{"formula": "gaseous WEtCl5", "case": "name: pentachloro(ethyl)tungsten", "xc": "ωB97X-D3(BJ)", "largest chlorine–tungsten–chlorine bond angle [degrees]": 173}
{"formula": "gaseous WPhCl5", "case": "name: pentachloro(phenyl)tungsten", "xc": "ωB97X-D3(BJ)", "largest chlorine–tungsten–chlorine bond angle [degrees]": 175}
{"formula": "gaseous W(tBu)Cl5", "case": "name: (tert-butyl)pentachlorotungsten", "xc": "ωB97X-D3(BJ)", "largest chlorine–tungsten–chlorine bond angle [degrees]": 169}